DFT results

BaHOBr [P3m1] was studied in r2SCAN, where its lattice constant a equals 4.497 Å, its lattice constant c equals 5.019 Å, its density equals 4.425 g/cm³, its mean distance to the nearest neighbour equals 1.873 Å and its mean distance from Ba to its 3 nearest neighbours equals 2.628 Å. Within HSE06, CsO3Cl [R3m] (on the lattice of CsO3Br) is found to have a mean distance to the nearest neighbour of 1.839 Å and a mean distance from the Cl site to its 3 nearest neighbours of 1.474 Å. Within N12, FeNi2Te4 (iron nickel telluride) [C2/m] (pressure: 10 GPa) is found to have a volume of 17.3 Å³ per atom. MgYAl4 [Immm] was studied in HSE06 (remark: doubtful: it includes the strain energy of another functional's geometry), where its formation energy equals -0.30 eV per atom. Within HSE06, ScNaS2 [R-3m] (on the lattice of ScInS2) is found to have a calculated smallest direct gap of 3.069 eV. RbLiSe (rubidium lithium selenide) [P-6m2] was studied in HSE06 (remark: doubtful), where its hole mass (harmonic mean over directions) equals 0.992 m_e. CoNiTe4 [P21/c] was studied in r2SCAN, where its density of states within about 0.4 eV of the Fermi level equals 0.625 states/eV per atom and its energy of mixing from NiTe2 and CoTe2 in the Pa-3 structure equals -3.822 meV/atom. Within HSE12s, ordered Sr0.5Ca0.5ZnSi [P-3m1] is found to have a calculated band gap of 0.00 eV.